DFT results

Compound; Symmetry; System; Method; Remark; Result
Si(100)-(2×1) with two Cl atoms per dimer, one at each end; -; "surface Si atom (bonded to Cl and Si, and to 2 F of the adsorbate; level with the adsorbate-free surface's top heavy atom) beside reacted NF3 (split into N (on Si) and 3 × F (on Si)), 0.85 nm⁻² coverage"; r2SCAN+rVV10; other products may be lower; "bonded Si–Cl distance 2.02 angstrom; d(Si–Si) 2.36 angstrom; distance from surface Si to the bonded F atom of the adsorbate 1.58 angstrom"
anatase TiO2 supercell of 8 formula units with 2 V substituting for Ti and 2 N for O; -; lowest in energy of the arrangements tried, relaxed to σij = 0, P21 space group, ideal anatase frame with a ≤ b, one domain, fixed-strain response at 0 K; r2SCAN+rVV10 with PBEsol's Born charges and ε∞; "this method missed its lab check; the cell is polar, so this may be a frozen ferroelectric's response"; "smallest principal static dielectric constant εs,min 26.3; second-largest principal static dielectric constant 44.6; static dielectric constant κ along the highest-permittivity principal axis 50.5"
the second intermediate in the aqueous cleavage of the Si-C bond of Si(NH2)3-CH2SiH3 (a cluster model of SiCN) by water; -; "3 further explicit waters, in pure water, associative path; at this point: adduct"; ωB97M-V/SMD//B3LYP-D4; -; "Wiberg bond order between the central Si and the leaving C 0.68; IAO charge on the central Si atom 1.66 e; IAO charge on the leaving C -1.09 e"
a-InGaZnO4 (cooling rate 3 K/ps); -; "Ga atom (bonded to 4 O; to 5 O without the defect; 2.98 Å from the defect) at an O vacancy holding one H (charge -1; as H on metal; the missing O was bonded to 1 Ga and 2 Zn; nearest metals Ga at 1.8 Å, Zn at 2.0 Å, Zn at 2.7 Å, Ga at 3.0 Å and Ga at 3.3 Å)"; HSE06 on r2SCAN geometries; "such values missed their lab check; a learned potential made the glass; metals trap two of the electrons, and in HSE06 such forms are almost never as stable as charge +1; includes a lasting rearrangement of the glass; the sign means little, as η is near 1"; ⁷¹Ga C_Q -18.7 MHz
hcp Ru (11-21)[1-100] symmetrical tilt grain boundary containing S; -; substitutional at Ru site, 2.39 solute atoms/nm²; LAK + Landauer transport; "the same calculation in r2SCAN missed its lab check on pure metals' clean boundaries; may not be converged"; "ΔγGB (specific resistance change from the clean GB) 0.235 fΩ m²; RA 0.633 fΩ m²; electron reflection coefficient R (mean) 49.8 %; Landauer conductance per unit cross-sectional area 0.7876 ×10¹⁵ S/m²"
ferroelectric o-phase (Pca21) Hf0.5Zr0.5O2 (001) layer between two grounded Mo (110) contacts; -; ordered-alloy slab of 8 cation planes, bcc Mo strained to fit the slab, abrupt single-domain approximation, all terminating cations at the upper interface exchanged for Y with 1/2 O taken out there for each, downward polarization with respect to cubic fluorite; RPBE on r2SCAN+rVV10 geometries; not checked against measurements; electron barrier shift ΔΦe at the upper interface (nonstoichiometric minus stoichiometric) 1.35 eV
dissociation of adsorbed SiCl2I2 into adsorbed SiClI2 and adsorbed Cl on the Si-terminated (021) surface of C49-TiSi2 (indexed with a < c < b); -; -; rev-vdW-DF2; "this method missed its lab check; a lower path, on which other bonds change too, may exist"; "activation barrier relative to the adsorbed reactant 0.49 eV; transition-state energy referenced to the vapor-phase reactant -0.13 eV"
reaction MoCpN* → MoN* + (Cp)* on Mo(111); -; -; harmonic transition-state theory on RPBE//rev-vdW-DF2; DFT didn't follow the whole path; "base-10 logarithm of the forward reaction rate constant in s⁻¹ at 200 °C 1.6; base-10 logarithm of the forward reaction rate constant in s⁻¹ at 300 °C 3.6; base-10 logarithm of the forward reaction rate constant in s⁻¹ at 400 °C 5.0; lg(k_rev/s⁻¹) at 300 °C, site-normalised, unit coverages 7.8"
amorphous HfO2 surface with an OH density of 6.7 nm⁻²; -; "reaction O-[C3H7Cl2Si]* + Hf(NMe2)4 → O-Hf(NMe2)3* + [C3H7Cl2Si]NMe2* (Hf(NMe2)4 = tetrakis(dimethylamido)hafnium) at a full inhibitor layer of trichloro(propyl)silane (bound by Si(nPr)Cl3 + H* → SiC3H7Cl2* + HCl; 2.5 per nm²), lateral cell area: 1.19 nm²"; r2SCAN+rVV10; "not checked against measurements; one patch of a glass that a learned potential made"; "TS energy relative to separated reactants 1.72 eV; barrier height measured from the adsorbed state 2.62 eV"
the gas-phase dissociative ionization e⁻ + AlCl(SH) → AlCl + SH⁺ + 2 e⁻; -; -; CCSD(T)//ωB97X-D3(BJ); not checked against measurements; thermochemical threshold at 0 K 12.32 eV
I2La; I4/mmm; DFT-r2SCAN optimised crystal structure; r2SCAN + SOC + Boltzmann transport with a constant mean free path; "not checked against measurements; without dispersion, so weakly bound layers or chains may lie too far apart"; "Δρ⊥/ρ0 (orbital, averaged over three axes, Bλ = 100 T·nm) 0.27 %; Δρ⊥/ρ0 (orbital, averaged over three axes, Bλ = 1000 T·nm) 17 %; longitudinal orbital MR (three-axis average, field × mean free path = 100 T nm) 0.28 %; longitudinal orbital MR (three-axis average, field × mean free path = 1000 T nm) 16 %"
the gas-phase dissociation ReOF4 → ReF4 + O; -; -; PBE0-D3(BJ)//ωB97X-D3(BJ); not checked against measurements; BDE at 0 K 6.11 eV
amorphous SiO2 surface with an OH density of 4.1 nm⁻²; -; "Mo(CO)6 adsorbed on a full inhibitor layer of pivalic acid (bound by tBuCOOH + OH* → C5H9O2* + H2O; 2.8 per nm²), less one molecule per cell,, lateral cell area: 1.45 nm²"; ωB97M-V//r2SCAN+rVV10; "not checked against measurements; one patch of a glass that a learned potential made; the slab has a lower form"; molecular ΔE_ads (negative for binding) -0.72 eV
β-N4Si3; -; Ti dopant on a Si site, total magnetization (μB): 0 for q = 0, 1 for q = -1; DD-r2SCAN; -; "(0/-) level relative to the valence band maximum 4.00 eV; (0/-) level's depth below the conduction band minimum 2.95 eV"
clean (111) facet of Cu; -; "reaction [C2H5S]* + HfCp(NMe2)3 → NMe2* + [C2H5S]Hf(C5H5)(NMe2)2 (HfCp(NMe2)3 = (cyclopentadienyl)tris(dimethylamido)hafnium) at a full inhibitor layer of ethanethiol (bound by EtSH → C2H5S* + ½ H2; 6.1 per nm²), less one molecule per cell,, A = 1.48 nm², P = 10 Pa"; transition-state theory on r2SCAN+rVV10; "not checked against measurements; from a constrained structure, not a true saddle; with estimated vibrations"; "log₁₀ of the Arrhenius prefactor for the surface reaction starting from the adsorbed state, in s⁻¹, at 250 °C 12.7; log10 of the forward rate constant from the adsorbed state (s⁻¹) at 250 °C -11.5"
single gas-phase pair of neutral Se and Te atoms; -; collision treated classically, repulsive wall only, lowest state found, as a function of relative translational energy; scalar-relativistic MP2; not checked against measurements; "transport cross section at 100 eV 5.01 Å²; transport cross section at 300 eV 3.14 Å²"
V_OH defect (one H inside an O vacancy) in a-In-Ga-Zn-O with In:Ga:Zn = 4:2:3; -; averaged over sites; DD-PBE0; "a learned potential made the glass; not checked against measurements; leaves out levels buried in the valence band, so may be too shallow; some of its traps are shallow in r2SCAN, and may ionise in a larger cell"; filled KS defect level vs. CBM, q = -1 -1.56 eV
uncharged aqueous species [MoF5(H2O)]; -; octahedrally coordinated, doublet spin state; B3LYP-D4/C-PCM with no outer waters; -; "O–H bond length for the most positively charged H 0.975 angstrom; E_ZPE 92.1 kJ mol⁻¹; Mo coordination number 6"
an intermediate of the gas-phase ligand exchange Rh(CH2CHCH2)3 + Al(CH3)2Cl → Rh(CH2CHCH2)2Cl + Al(CH2CHCH2)(CH3)2; -; singlet, with both the old and the new bonds; ωB97X-D3(BJ); -; "r_Al–C (bond formed during the reaction) 2.04 angstrom; Mayer bond order (MBO) of the Al–C bond created during the reaction 0.83"
In2O3 with an amorphous structure; -; "O atom (bonded to 4 In; 3.56 Å from the defect) at an O vacancy (charge +2; the missing O was bonded to 3 In; nearest metals In at 2.5 Å, In at 2.7 Å, In at 2.8 Å, In at 2.9 Å and In at 3.6 Å)"; DFT-r2SCAN; "not checked against measurements; a learned potential made the glass; without the cell's charged background, about 0.2 eV higher per unit of positive charge; with the core hole its sign may differ"; "O 1s binding energy shift without final-state effects, relative to the O average in the defect-free film 0.45 eV; initial-state O 1s core-level binding energy shift relative to the same atom in the defect-free structure 0.14 eV"
gas-phase dissociative electron attachment e⁻ + Mo(CO)(CNMe) → Mo(CO) + CNMe⁻ (as loosely held pieces); -; CNMe: methyl isocyanide; PBE0-D3(BJ)//ωB97X-D3(BJ); "not checked against measurements; a ground state's spin is unsure"; thermochemical threshold at 0 K 2.17 eV
F-terminated amorphous Al2O3 (7.2 F nm⁻²); -; HfCl4 adsorbed, lateral cell area: 1.11 nm²; ωB97M-V//r2SCAN+rVV10; "not checked against measurements; includes a rearrangement of the surface; one patch of a glass that a learned potential made; the slab has a lower form"; molecular ΔE_ads (negative for binding) -1.74 eV
Al3Pt2; P-3m1; random vacancies on the Al sublattice, mean over directions with stationary atoms, defect-to-lattice-site ratio 6.0:100, or 10% of the aluminum positions; r2SCAN + Kubo-Greenwood on PBEsol geometries; "not checked against measurements; spin-orbit coupling, which is left out, would probably raise it"; "residual resistivity ρ0 49.2 micro-ohm cm; specific residual resistivity of the defects ρ0/c 8.2 μΩ cm per % of sites"
4H-SiC; P63mc; Pt on Si's site, on the hexagonal site of Si, net spin 1 μB at charge +1 and 2 μB at charge 0; HISS; "the spin is unsure; such values missed their lab check"; "full width at half maximum of the emission band at 0 K for electron capture at charge +1 0.36 eV; PL band width W(0 K) for hole capture by the 0 state 0.35 eV"